Computed values

| formula | symmetry | method | atomic volume [Å3/atom] |
|---|---|---|---|
| tetragonal TaIrGa5 | No. 123 | LDA | 15.9 |